Computed values

Si dangling bond back-bonded to two Si and one O near the SiO<sub>2</sub>/Si(001) interface, 1.2 Å into the Si from interface 1, total charge 0, reaction: Si• + HCl → Si-Cl + H; r2SCAN+rVV10 (remark: one path at one site in one model; the released atom ends up bonded, not free; an end point may not be fully relaxed; the path dips below its start; not checked against measurements); formation energy of the initial state from the neutral dangling bond and gas-phase HCl: 0.04 eV